Relaxed structures from a DFT study of N on C's site next to P on C's site in SiC (P63mc)

They can include metastable forms and reference structures, such as a clean host or a free molecule. Learned potentials proposed many of the starting structures, and made any amorphous part.

A periodic cell (C198NPSi200, charge +2), relaxed in r2SCAN:
400
Lattice="15.3894 0 0 -7.6947 13.3276 0 0 0 20.1543" pbc="T T T"
Si 4.616 2.656 0.003
Si 10.774 2.666 -0.001
Si 13.848 2.666 -0.001
Si -3.078 5.33 -0.001
Si -0.007 5.326 -0.001
Si 9.24 5.326 -0.001
Si -6.153 10.664 -0.002
Si -3.078 10.663 -0.002
Si -0.004 10.664 -0.002
Si -4.617 13.326 -0.001
Si -1.54 13.326 -0.001
C 0.011 0.012 1.884
C 3.079 -0.001 1.887
C 6.153 -0.001 1.887
C 9.222 0.012 1.884
C 12.311 0.007 1.888
C -1.539 2.666 1.887
C 1.536 2.652 1.883
C 4.616 2.663 1.889
C 7.697 2.652 1.883
C 10.771 2.666 1.887
C -3.078 5.332 1.888
C -0.004 5.33 1.888
C 3.065 5.294 1.873
C 6.168 5.294 1.873
C 9.236 5.329 1.888
C -4.601 8 1.885
C -1.555 8 1.885
C 1.486 7.999 1.887
P 4.616 7.982 1.857
C 7.747 7.999 1.887
C -6.154 10.664 1.889
C -3.078 10.665 1.887
C -0.003 10.664 1.889
C 3.05 10.704 1.885
C 6.182 10.704 1.885
Si -0.002 1.777 2.522
Si 3.076 1.769 2.523
Si 6.156 1.769 2.524
Si 9.235 1.777 2.522
Si 12.311 1.784 2.521
Si -1.546 4.439 2.522
Si 1.514 4.405 2.518
Si 4.616 4.423 2.536
Si 7.719 4.405 2.518
Si 10.779 4.439 2.522
Si -3.078 7.108 2.523
Si -0.047 7.108 2.524
Si 9.279 7.108 2.524
Si -4.612 9.777 2.523
Si -1.545 9.777 2.523
Si 1.525 9.783 2.535
Si 7.708 9.783 2.535
Si -6.152 12.442 2.522
Si -3.078 12.438 2.522
Si -0.005 12.442 2.522
Si 3.057 12.478 2.522
Si 6.175 12.478 2.522
Si 2.865 6.993 2.607
Si 6.367 6.993 2.607
Si 4.616 10.013 2.595
C 0 1.778 4.415
C 3.077 1.776 4.415
C 6.155 1.776 4.415
C 9.233 1.778 4.415
C 12.311 1.779 4.415
C -1.54 4.442 4.414
C 1.538 4.439 4.411
C 4.616 4.445 4.422
C 7.695 4.439 4.411
C 10.773 4.442 4.414
C -3.078 7.108 4.416
C -0.008 7.108 4.417
C 9.241 7.108 4.417
C -4.617 9.774 4.416
C -1.54 9.774 4.416
C 1.539 9.773 4.424
C 4.616 9.799 4.446
C 7.694 9.773 4.424
C -6.156 12.44 4.416
C -3.078 12.439 4.415
C -0.001 12.44 4.416
C 3.074 12.445 4.416
C 6.158 12.445 4.416
C 3.05 7.092 4.454
C 6.182 7.092 4.454
Si 0.004 0.004 5.045
Si 9.229 0.004 5.045
Si 12.311 0.006 5.044
Si -1.54 2.666 5.042
Si 1.538 2.66 5.044
Si 4.616 2.658 5.046
Si 7.695 2.66 5.044
Si 10.772 2.666 5.042
Si -3.078 5.331 5.042
Si -0.006 5.329 5.043
Si 9.238 5.329 5.043
Si -4.611 7.999 5.046
Si -1.546 7.999 5.046
Si 4.616 7.996 5.038
Si -6.15 10.666 5.046
Si -3.078 10.664 5.043
Si -0.007 10.666 5.046
Si -4.616 13.326 5.043
Si -1.541 13.326 5.043
Si 3.071 5.311 5.067
Si 6.162 5.311 5.067
Si 1.515 8.002 5.067
Si 7.717 8.002 5.067
Si 3.063 10.678 5.064
Si 6.17 10.677 5.064
C 0 0.001 6.93
C 3.078 0 6.929
C 6.155 0 6.929
C 9.232 0.001 6.93
C 12.311 0.001 6.929
C -1.539 2.666 6.928
C 1.539 2.665 6.929
C 4.616 2.664 6.93
C 7.694 2.665 6.929
C 10.772 2.666 6.928
C -3.078 5.331 6.928
C 0 5.33 6.928
C 3.076 5.325 6.941
C 6.156 5.325 6.941
C 9.233 5.33 6.928
C -4.616 7.997 6.931
C -1.54 7.997 6.931
C 1.533 7.998 6.941
C 4.616 7.996 6.921
C 7.7 7.998 6.941
C -6.155 10.663 6.931
C -3.078 10.663 6.929
C -0.002 10.663 6.931
C 3.074 10.666 6.939
C 6.159 10.666 6.939
Si 1.539 0.888 7.562
Si 4.616 0.886 7.562
Si 7.693 0.888 7.562
Si 10.771 0.89 7.561
Si 13.851 0.89 7.561
Si 3.077 3.548 7.568
Si 6.156 3.548 7.568
Si -0.001 3.553 7.561
Si 9.234 3.553 7.561
Si 12.311 3.554 7.56
Si -1.541 6.22 7.561
Si 1.534 6.218 7.567
Si 4.616 6.217 7.564
Si 7.698 6.218 7.567
Si 10.773 6.22 7.561
Si -3.078 8.887 7.563
Si -0.006 8.888 7.568
Si 3.075 8.887 7.564
Si 6.157 8.887 7.564
Si 9.239 8.888 7.568
Si -4.616 11.552 7.562
Si -1.541 11.552 7.562
Si 1.534 11.554 7.567
Si 4.616 11.555 7.566
Si 7.699 11.554 7.567
C 1.539 0.889 9.455
C 4.616 0.888 9.455
C 7.694 0.889 9.455
C 10.772 0.889 9.454
C 13.85 0.889 9.454
C 0 3.554 9.454
C 3.078 3.552 9.458
C 6.155 3.552 9.458
C 9.233 3.554 9.454
C 12.311 3.554 9.454
C -1.539 6.22 9.454
C 1.538 6.219 9.457
C 4.616 6.22 9.455
C 7.695 6.219 9.457
C 10.772 6.22 9.454
C -3.078 8.886 9.455
C -0.002 8.886 9.458
C 3.078 8.885 9.455
C 6.154 8.885 9.455
C 9.235 8.886 9.458
C -4.617 11.551 9.455
C -1.54 11.551 9.455
C 1.537 11.552 9.458
C 4.616 11.552 9.457
C 7.696 11.552 9.458
Si 0 0.002 10.078
Si 3.078 0 10.078
Si 6.155 0 10.078
Si 9.233 0.002 10.078
Si 12.311 0.002 10.077
Si -1.54 2.666 10.077
Si 1.537 2.665 10.078
Si 4.616 2.663 10.079
Si 7.695 2.665 10.078
Si 10.772 2.666 10.077
Si -3.078 5.331 10.077
Si -0.002 5.33 10.077
Si 3.077 5.33 10.077
Si 6.156 5.33 10.077
Si 9.235 5.33 10.077
Si -4.616 7.997 10.078
Si -1.541 7.997 10.078
Si 1.537 7.997 10.077
Si 4.616 7.997 10.077
Si 7.695 7.997 10.077
Si -6.154 10.664 10.079
Si -3.078 10.663 10.078
Si -0.002 10.664 10.079
Si 3.077 10.664 10.078
Si 6.155 10.664 10.078
C 0 0.001 11.966
C 3.077 0 11.966
C 6.155 0 11.966
C 9.233 0.001 11.966
C 12.311 0.002 11.965
C -1.54 2.666 11.966
C 1.538 2.666 11.967
C 4.616 2.665 11.968
C 7.695 2.666 11.967
C 10.772 2.666 11.966
C -3.078 5.331 11.966
C -0.001 5.33 11.966
C 3.077 5.331 11.967
C 6.155 5.331 11.967
C 9.234 5.33 11.966
C -4.616 7.997 11.966
C -1.54 7.997 11.966
C 1.538 7.997 11.966
C 4.616 7.996 11.966
C 7.695 7.997 11.966
C -6.155 10.663 11.967
C -3.078 10.663 11.966
C -0.002 10.663 11.967
C 3.078 10.662 11.967
C 6.155 10.662 11.967
Si -0.001 1.778 12.594
Si 3.077 1.776 12.594
Si 6.156 1.776 12.594
Si 9.234 1.778 12.594
Si 12.311 1.778 12.594
Si -1.54 4.442 12.594
Si 1.537 4.442 12.592
Si 4.616 4.441 12.591
Si 7.695 4.442 12.592
Si 10.773 4.442 12.594
Si -3.078 7.108 12.594
Si -0.003 7.107 12.59
Si 3.077 7.108 12.59
Si 6.156 7.108 12.59
Si 9.236 7.107 12.59
Si -4.616 9.774 12.594
Si -1.54 9.774 12.594
Si 1.537 9.775 12.591
Si 4.616 9.774 12.591
Si 7.696 9.775 12.591
Si -6.156 12.44 12.594
Si -3.078 12.439 12.594
Si -0.001 12.44 12.594
Si 3.077 12.442 12.591
Si 6.155 12.442 12.591
C -0.001 1.778 14.492
C 3.077 1.777 14.491
C 6.156 1.777 14.491
C 9.233 1.778 14.492
C 12.311 1.778 14.491
C -1.54 4.442 14.492
C 1.538 4.443 14.493
C 4.616 4.442 14.491
C 7.695 4.443 14.493
C 10.772 4.442 14.492
C -3.078 7.107 14.49
C -0.004 7.107 14.486
C 3.077 7.108 14.491
C 6.156 7.108 14.491
C 9.236 7.107 14.486
C -4.617 9.774 14.491
C -1.54 9.774 14.491
C 1.537 9.775 14.487
C 4.616 9.772 14.494
C 7.695 9.775 14.487
C -6.156 12.44 14.491
C -3.078 12.439 14.491
C -0.001 12.44 14.491
C 3.078 12.442 14.487
C 6.155 12.443 14.487
Si 0 0.001 15.109
Si 3.078 -0.001 15.11
Si 6.155 -0.001 15.11
Si 9.232 0.001 15.109
Si 12.311 0.003 15.108
Si -1.54 2.666 15.111
Si 1.538 2.663 15.109
Si 4.616 2.661 15.106
Si 7.695 2.663 15.109
Si 10.773 2.666 15.111
Si -3.078 5.331 15.111
Si -0.004 5.331 15.108
Si 3.075 5.329 15.097
Si 6.157 5.329 15.097
Si 9.236 5.331 15.108
Si -4.615 7.997 15.108
Si -1.542 7.997 15.108
Si 1.53 7.997 15.096
Si 4.616 7.994 15.098
Si 7.703 7.997 15.096
Si -6.154 10.663 15.108
Si -3.078 10.663 15.111
Si -0.003 10.664 15.108
Si 3.074 10.668 15.099
Si 6.158 10.668 15.099
C 0 0.002 17.002
C 3.078 0 17.002
C 6.155 0 17.002
C 9.233 0.002 17.002
C 12.311 0.002 17.002
C -1.539 2.666 17.004
C 1.539 2.666 17.003
C 4.616 2.663 17.001
C 7.694 2.666 17.003
C 10.772 2.666 17.004
C -3.078 5.331 17.004
C 0 5.331 17.003
C 3.076 5.328 17.007
C 6.156 5.328 17.007
C 9.233 5.331 17.003
C -4.615 7.996 17.001
C -1.541 7.996 17.001
C 1.528 7.994 16.987
C 4.616 7.99 17.024
C 7.705 7.994 16.987
C -6.155 10.663 17.001
C -3.078 10.663 17.002
C -0.002 10.663 17.001
C 3.075 10.671 16.989
C 6.157 10.671 16.989
Si 1.54 0.887 17.628
Si 4.616 0.884 17.63
Si 7.693 0.887 17.628
Si 10.772 0.89 17.631
Si 13.85 0.89 17.631
Si 3.077 3.542 17.622
Si 6.155 3.542 17.622
Si -0.002 3.553 17.63
Si 9.235 3.553 17.63
Si 12.311 3.555 17.632
Si -1.542 6.221 17.63
Si 1.53 6.223 17.618
Si 4.616 6.195 17.558
Si 7.703 6.223 17.618
Si 10.774 6.221 17.63
Si -3.078 8.887 17.629
Si -0.01 8.889 17.625
Si 3.046 8.902 17.585
Si 6.187 8.902 17.585
Si 9.242 8.889 17.625
Si -4.616 11.551 17.631
Si -1.541 11.551 17.631
Si 1.533 11.555 17.626
Si 4.616 11.555 17.621
Si 7.7 11.555 17.626
C 1.543 0.891 19.525
C 4.616 0.89 19.528
C 7.689 0.891 19.525
C 10.771 0.889 19.528
C 13.851 0.889 19.529
C 0.002 3.555 19.528
C 3.09 3.565 19.523
C 6.143 3.565 19.523
C 9.231 3.555 19.528
C 12.311 3.555 19.53
C -1.536 6.221 19.528
C 1.555 6.224 19.522
N 4.616 6.197 19.469
C 7.678 6.224 19.522
C 10.769 6.221 19.528
C -3.078 8.887 19.526
C -0.004 8.885 19.526
C 3.051 8.885 19.479
C 6.181 8.885 19.479
C 9.236 8.885 19.526
C 1.537 11.55 19.526
C 7.695 11.55 19.526
C -4.617 11.551 19.529
C -1.54 11.551 19.529
C 4.616 11.55 19.524
Si 4.616 8.007 19.865
Si 0.002 0.005 20.15
Si 9.231 0.005 20.15
Si 3.043 5.309 20.148
Si 6.19 5.309 20.148
Si 1.518 7.997 20.147
Si 7.714 7.997 20.148
Si 3.077 10.678 20.143
Si 6.156 10.678 20.143
Si 12.311 0.007 20.152
Si 1.533 2.662 20.151
Si 7.699 2.662 20.151
Si -4.611 7.998 20.151
Si -1.546 7.998 20.151

A periodic cell (C198NPSi200, charge +1, net moment 1 μB), relaxed in r2SCAN:
400
Lattice="15.3894 0 0 -7.6947 13.3276 0 0 0 20.1543" pbc="T T T"
Si 3.078 0 -0.001
Si 6.156 0 -0.001
Si 4.617 2.666 -0.001
Si 3.079 5.332 -0.001
Si 6.155 5.332 -0.001
Si 1.54 7.997 -0.001
Si 4.617 7.997 -0.001
Si 7.694 7.997 -0.001
Si -6.156 10.662 -0.001
Si -3.078 10.663 -0.002
Si 0.001 10.662 -0.002
Si 3.078 10.661 -0.001
Si 6.156 10.661 -0.001
C 3.078 0.001 1.889
C 6.156 0.001 1.888
C -1.536 2.665 1.884
C 1.542 2.667 1.885
C 4.616 2.666 1.89
C 7.692 2.667 1.886
C 10.772 2.665 1.885
C -3.078 5.333 1.884
C 0.002 5.333 1.886
C 3.078 5.332 1.89
C 6.155 5.332 1.89
C 9.232 5.332 1.886
C -4.619 7.999 1.884
C -1.537 7.999 1.885
C 1.54 7.997 1.889
C 4.617 7.997 1.889
C 7.694 7.997 1.889
C -6.156 10.662 1.888
C -3.078 10.663 1.887
C 0.001 10.662 1.888
C 3.078 10.662 1.889
C 6.156 10.661 1.889
C -7.694 13.325 1.884
C 1.538 13.325 1.884
C 4.617 13.326 1.886
Si 0.006 1.773 2.504
Si 3.078 1.778 2.517
Si 6.154 1.777 2.516
Si 9.228 1.774 2.506
Si 12.313 1.775 2.507
Si -1.537 4.444 2.505
Si 1.54 4.443 2.514
Si 4.617 4.443 2.518
Si 7.694 4.443 2.516
Si 10.77 4.444 2.506
Si -3.078 7.115 2.504
Si 0.001 7.11 2.514
Si 3.079 7.109 2.518
Si 6.156 7.109 2.518
Si 9.233 7.109 2.515
Si -4.617 9.775 2.515
Si -1.539 9.776 2.515
Si 1.539 9.774 2.517
Si 4.617 9.773 2.518
Si 7.695 9.774 2.518
Si -6.155 12.438 2.514
Si -3.077 12.439 2.516
Si -0.001 12.439 2.515
Si 3.077 12.438 2.514
Si 6.156 12.438 2.515
C 0.013 1.77 4.398
C 3.078 1.778 4.417
C 6.153 1.777 4.414
C 9.223 1.771 4.398
C 12.315 1.777 4.407
C -1.536 4.444 4.403
C 1.539 4.443 4.416
C 4.617 4.443 4.415
C 7.695 4.443 4.414
C 10.771 4.444 4.402
C -3.078 7.122 4.396
C 0 7.109 4.415
C 3.078 7.108 4.416
C 6.156 7.108 4.415
C 9.234 7.109 4.414
C -4.617 9.776 4.412
C -1.539 9.777 4.411
C 1.539 9.774 4.414
C 4.617 9.774 4.415
C 7.695 9.773 4.415
C -6.153 12.437 4.41
C -3.077 12.44 4.412
C -0.002 12.439 4.412
C 3.077 12.439 4.412
C 6.156 12.438 4.412
Si 6.155 0 5.034
Si -1.517 2.657 4.994
Si 1.541 2.665 5.03
Si 4.616 2.667 5.037
Si 7.69 2.665 5.032
Si 10.757 2.657 4.995
Si 0.001 5.333 5.025
Si 3.081 5.332 5.035
Si 6.156 5.332 5.036
Si 9.233 5.332 5.032
Si -3.079 5.352 4.992
Si -4.618 8.002 5.03
Si -1.539 8.004 5.028
Si 1.541 7.999 5.034
Si 4.618 7.997 5.037
Si 7.694 7.997 5.036
Si -6.155 10.662 5.034
Si -3.078 10.664 5.033
Si 0 10.664 5.034
Si 3.078 10.662 5.035
Si 6.156 10.661 5.037
Si -7.69 13.321 5.028
Si -4.615 13.325 5.032
Si 1.535 13.324 5.03
Si 4.616 13.325 5.029
C 3.08 -0.001 6.921
C 6.154 0 6.925
C 12.31 0.001 6.923
C -1.505 2.655 6.893
C 1.535 2.666 6.939
C 4.613 2.666 6.928
C 7.692 2.664 6.925
C 10.753 2.653 6.882
C -0.001 5.333 6.935
C 3.078 5.33 6.928
C 6.156 5.331 6.928
C 9.236 5.33 6.93
C -3.078 5.359 6.879
C -4.616 8.001 6.923
C -1.539 8.003 6.921
C 1.539 7.998 6.927
C 4.617 7.996 6.927
C 7.695 7.996 6.928
C -6.154 10.663 6.924
C -3.078 10.665 6.925
C -0.001 10.664 6.924
C 3.078 10.663 6.927
C 6.157 10.662 6.928
C -7.689 13.323 6.918
C 1.535 13.326 6.922
Si 12.312 3.557 7.323
Si 10.766 0.88 7.547
Si 13.857 0.87 7.543
Si 0.013 3.565 7.518
Si 9.226 3.552 7.548
Si -1.542 6.235 7.541
Si 10.769 6.23 7.547
Si 1.544 0.876 7.55
Si 4.616 0.888 7.556
Si 7.69 0.886 7.556
Si 3.081 3.555 7.564
Si 6.151 3.554 7.556
Si 1.548 6.226 7.553
Si 4.619 6.221 7.558
Si 7.693 6.221 7.558
Si -3.079 8.892 7.554
Si 0.002 8.891 7.554
Si 3.08 8.886 7.557
Si 6.156 8.885 7.558
Si 9.232 8.889 7.556
Si 1.537 11.548 7.555
Si 4.618 11.547 7.558
Si 7.698 11.545 7.561
Si -4.617 11.551 7.556
Si -1.54 11.552 7.557
C 13.87 0.827 9.43
C 1.547 0.878 9.438
N 0.068 3.602 9.417
C 1.54 6.213 9.449
C -1.514 6.255 9.447
C 10.746 0.847 9.452
C 4.615 0.889 9.453
C 7.688 0.885 9.454
C 3.053 3.548 9.46
P 12.405 3.522 9.482
C 6.137 3.555 9.453
C 9.201 3.551 9.454
C 4.614 6.217 9.454
C 7.694 6.218 9.454
C 10.754 6.259 9.452
C -3.077 8.891 9.453
C 0.009 8.896 9.451
C 3.078 8.881 9.453
C 6.154 8.882 9.454
C 9.227 8.894 9.452
C 1.534 11.537 9.452
C 4.617 11.545 9.454
C 7.703 11.539 9.456
C -4.617 11.55 9.453
C -1.54 11.551 9.453
Si 1.541 2.62 10.11
Si 4.604 2.662 10.081
Si 7.659 2.66 10.082
Si 3.082 5.327 10.083
Si 6.152 5.331 10.08
Si 9.227 5.335 10.085
Si 0.011 5.368 10.076
Si -4.632 8.032 10.082
Si -1.523 8.035 10.082
Si 1.542 8.002 10.079
Si 4.617 7.995 10.079
Si 7.692 7.999 10.079
Si -6.156 10.663 10.08
Si -3.079 10.669 10.08
Si -0.002 10.665 10.079
Si 3.078 10.657 10.079
Si 6.16 10.659 10.079
Si -7.673 13.313 10.09
Si -4.609 13.324 10.077
Si -1.545 13.326 10.08
Si 1.515 13.297 10.082
Si 4.615 13.316 10.08
Si -1.195 2.465 10.229
Si 10.597 2.55 10.164
Si -3.08 5.554 10.166
C 0 5.315 11.947
C 3.076 0.003 11.967
C 6.153 -0.001 11.969
C 12.313 0.002 11.966
C -1.529 2.669 12.037
C 1.551 2.679 11.979
C 4.617 2.666 11.967
C 7.687 2.663 11.971
C 10.745 2.652 12.011
C 3.079 5.335 11.968
C 6.155 5.331 11.967
C 9.232 5.333 11.969
C -3.08 5.366 12.013
C -4.618 8.006 11.972
C -1.538 8.003 11.97
C 1.538 7.996 11.965
C 4.617 7.997 11.966
C 7.694 7.998 11.967
C -6.154 10.662 11.968
C -3.078 10.664 11.969
C -0.001 10.662 11.967
C 3.077 10.661 11.966
C 6.155 10.661 11.967
C 1.532 13.323 11.971
C 7.699 13.315 11.976
Si 0.022 1.765 12.604
Si 3.087 1.78 12.605
Si 6.15 1.775 12.602
Si 9.207 1.762 12.631
Si 12.307 1.771 12.614
Si -1.541 4.449 12.619
Si 1.552 4.443 12.607
Si 4.616 4.442 12.601
Si 7.689 4.442 12.602
Si 10.762 4.448 12.612
Si -3.081 7.14 12.632
Si 0.001 7.112 12.594
Si 3.081 7.111 12.598
Si 6.155 7.109 12.599
Si 9.231 7.114 12.602
Si -4.619 9.781 12.604
Si -1.538 9.781 12.604
Si 1.538 9.775 12.6
Si 4.617 9.773 12.598
Si 7.695 9.776 12.599
Si -6.154 12.434 12.606
Si -3.08 12.44 12.601
Si -0.006 12.436 12.604
Si 3.076 12.436 12.601
Si 6.16 12.434 12.604
C 0.01 1.77 14.503
C 3.079 1.776 14.496
C 6.153 1.777 14.496
C 9.225 1.772 14.512
C 12.31 1.774 14.501
C -1.537 4.447 14.502
C 1.537 4.443 14.496
C 4.616 4.442 14.494
C 7.694 4.442 14.495
C 10.773 4.443 14.499
C -3.079 7.119 14.512
C -0.001 7.105 14.488
C 3.078 7.108 14.492
C 6.156 7.108 14.493
C 9.234 7.109 14.495
C -4.617 9.776 14.497
C -1.539 9.775 14.496
C 1.538 9.773 14.493
C 4.617 9.773 14.492
C 7.695 9.774 14.494
C -6.154 12.438 14.498
C -3.078 12.439 14.495
C -0.002 12.438 14.497
C 3.076 12.439 14.495
C 6.155 12.439 14.496
Si 3.078 -0.001 15.121
Si 6.154 0 15.12
Si -1.533 2.661 15.119
Si 1.54 2.663 15.123
Si 4.616 2.666 15.12
Si 7.688 2.666 15.126
Si 10.77 2.663 15.124
Si -3.078 5.335 15.125
Si 0.002 5.332 15.124
Si 3.078 5.332 15.118
Si 6.154 5.332 15.118
Si 9.231 5.333 15.121
Si -4.621 8.003 15.126
Si -1.536 8.001 15.124
Si 1.54 7.996 15.115
Si 4.617 7.997 15.117
Si 7.693 7.998 15.118
Si -6.157 10.663 15.12
Si -3.079 10.664 15.12
Si 0 10.662 15.12
Si 3.078 10.661 15.117
Si 6.155 10.662 15.118
Si -7.692 13.325 15.123
Si 1.536 13.322 15.125
Si 4.616 13.324 15.122
C 3.078 0 17.008
C 6.155 0 17.007
C -1.538 2.665 17.006
C 1.541 2.667 17.009
C 4.616 2.666 17.007
C 7.692 2.666 17.01
C 10.772 2.665 17.008
C -3.078 5.332 17.009
C 0.001 5.332 17.008
C 3.078 5.332 17.006
C 6.155 5.331 17.006
C 9.233 5.331 17.007
C -4.619 7.998 17.01
C -1.536 7.998 17.008
C 1.539 7.996 17.004
C 4.617 7.996 17.005
C 7.694 7.997 17.006
C -6.156 10.662 17.007
C -3.078 10.663 17.007
C 0 10.662 17.007
C 3.078 10.661 17.005
C 6.155 10.661 17.006
C -7.694 13.325 17.009
C 1.538 13.325 17.01
C 4.616 13.326 17.008
Si 1.539 0.888 17.637
Si 4.616 0.889 17.637
Si 7.694 0.888 17.638
Si 10.772 0.887 17.637
Si 13.851 0.887 17.636
Si 0.001 3.554 17.636
Si 3.079 3.555 17.637
Si 6.154 3.555 17.638
Si 9.232 3.554 17.637
Si 12.312 3.553 17.636
Si -1.538 6.221 17.637
Si 1.54 6.22 17.637
Si 4.617 6.22 17.636
Si 7.693 6.22 17.636
Si 10.771 6.221 17.637
Si -3.078 8.886 17.637
Si 0.002 8.886 17.637
Si 3.078 8.885 17.635
Si 6.155 8.885 17.636
Si 9.231 8.886 17.638
Si 1.539 11.549 17.637
Si 4.617 11.549 17.637
Si 7.694 11.549 17.637
Si -4.617 11.551 17.637
Si -1.539 11.551 17.637
C 1.539 0.889 19.532
C 4.617 0.889 19.532
C 7.694 0.889 19.531
C 10.772 0.888 19.531
C 13.85 0.888 19.53
C 0.001 3.555 19.53
C 3.079 3.555 19.531
C 6.154 3.555 19.532
C 9.233 3.554 19.531
C 12.312 3.554 19.53
C -1.538 6.22 19.531
C 1.54 6.221 19.531
C 4.617 6.22 19.532
C 7.694 6.22 19.531
C 10.772 6.22 19.531
C -3.078 8.885 19.531
C 0.002 8.886 19.531
C 3.078 8.885 19.531
C 6.155 8.885 19.531
C 9.232 8.885 19.531
C 1.539 11.549 19.531
C 4.617 11.549 19.531
C 7.694 11.549 19.531
C -4.617 11.551 19.532
C -1.539 11.551 19.531
Si -1.538 2.665 20.149
Si 10.772 2.665 20.149
Si -3.078 5.332 20.149
Si 0.002 5.332 20.15
Si -7.695 13.326 20.15
Si 1.541 2.666 20.15
Si 7.693 2.666 20.151
Si 9.232 5.332 20.151
Si -4.618 7.998 20.15
Si -1.537 7.998 20.15
Si 1.539 13.326 20.151
Si 4.617 13.326 20.151
